Simulation summary

additional cobalt atom in the amorphous Ta3N5 matrix, charge state +1, averaged over the lowest-energy site in each cell | r²SCAN (remark: this method missed its lab check; a learned potential made the glass) | minimum interatomic distance to Co: 1.95 Å